Simulation summary

| compound | system | theory | remark | overall reaction energy per atom removed [eV] |
|---|---|---|---|---|
| (011̄2) surface of GaF₃ with one extra GaF₃ unit | reaction Ga* + 3 F* + HNMe2(g) → GaF2(NMe2)(g) + HF(g) at the added Ga atom (originally bonded to 6 F), 2.01 nm² cell | rev-vdW-DF2//r2SCAN+rVV10 | r2SCAN+rVV10 missed its lab check on which materials etch | 2.34 |